{"formula": "WCoPt2", "sg": "P4/mmm", "xc": "GGA-PBEsol", "remark": "not the ground state", "volume [Å³ per atom]": 13.9}
{"formula": "YSc3O6", "sg": "R-3", "xc": "GGA-PBEsol", "median energy of the optical transitions [eV]": 7.838}
{"formula": "Sc2ZrPd", "sg": "P4/mmm", "case": "-1% equibiaxial strain in (001)", "xc": "PET-OMAD-S (machine-learned potential)", "volume [Å³ per atom]": 19.9}
{"formula": "C4Cl3CoO4Sn", "sg": "R3", "xc": "rVV10", "remark": "without LO-TO splitting", "highest zone-center phonon frequency [cm⁻¹]": 2076}
{"formula": "Ag2Al5", "sg": "C2/m", "xc": "HSE06 hybrid DFT", "theoretical band gap [eV]": 0.00}
{"formula": "TiRhCoGe", "sg": "R3m", "case": "+1.6% biaxial strain in the (0001) plane, other dimensions held", "xc": "GGA-PBEsol", "largest spin moment on one atom [μB]": 1.201, "mean in-plane stress, positive in tension [GPa]": 7.038}
{"formula": "SnGeS4", "case": "sheet, on the lattice of SnGeSe4", "xc": "r2SCAN meta-GGA", "mean distance to the nearest neighbour [Å]": 2.504, "height between the outermost atoms [Å]": 2.752, "mean distance from the S site to its 3 nearest neighbours [Å]": 2.550}
{"formula": "Fe3Al4", "sg": "I4/mmm", "xc": "GGA-PBEsol", "remark": "doubtful: the cell is unstable against strain in DFT", "bulk modulus [GPa]": 147}